DFT results

At the r2SCAN+rVV10 level, hexagonal Mg(0001)/monoclinic Ta2Te3(20-1) shows an ideal work of separation of 0.582 J m⁻², a minimum distance across the interface d_min of 2.86 Å and a Φ(Mg) − Φ(Ta2Te3) of -0.968 eV. At the r2SCAN+rVV10 level, Fm-3m Ag(110) on Pmn21 Cu2CdSiS4(010) (remark: this method failed a lab check: work of separation) shows an ideal work of separation of 0.824 J m⁻². At the r2SCAN+rVV10 level, P4/nmm LaOCl(001) on Fm-3m K2S(110) shows an ideal work of separation of 0.295 J m⁻², a minimum distance across the interface d_min of 2.99 Å and an interface dipole of 1.01 eV. At the r2SCAN+rVV10 level, h-YInO3(11-20)/orthorhombic Sr3P4(110) shows an ideal work of separation of 0.972 J m⁻², a minimum distance across the interface d_min of 1.70 Å and an interface dipole of 0.974 eV. At the r2SCAN+rVV10 level, orthorhombic PtO2(010)/perovskite CaSnO3(100) shows an ideal work of separation of 2.40 J m⁻², a minimum distance across the interface d_min of 1.99 Å and an interface dipole of 1.91 eV. At the r2SCAN+rVV10 level, rock-salt ThP(100)/perovskite Ti3AlC(100) shows an ideal work of separation of 2.83 J m⁻², a minimum distance across the interface d_min of 2.43 Å and a Φ(ThP) − Φ(Ti3AlC) of -1.46 eV. At the r2SCAN+rVV10 level, TiSi2(001) (Fddd)/orthorhombic Si2N2O(110), lattice match 4 (remark: this method failed a lab check: work of separation) shows an ideal work of separation of 1.90 J m⁻². At the r2SCAN+rVV10 level, bcc Na(111)/trigonal Ti2O(0001) shows an ideal work of separation of 1.34 J m⁻², a minimum distance across the interface d_min of 2.30 Å and a Φ(Na) − Φ(Ti2O) of -2.62 eV.